slab model of the monoclinic HfO2 (111) surface (P21/c, free-standing, 6 cation layers), bare slab, 2 Y_Hf + 1 V_O per 49 Å² cell, Y in the middle layers / one-shot HSE06 on r²SCAN+rVV10 orbitals and geometries (remark: not checked against measurements) / solution energy with chemical potentials set by bixbyite-type Y2O3 and m-HfO2 0.704 eV per Y